We ran PBEsol on the (100) surface of BaSrMg2Bi4 in I4mm (9.3 Å film) and found that its work function φ is 3.6 eV.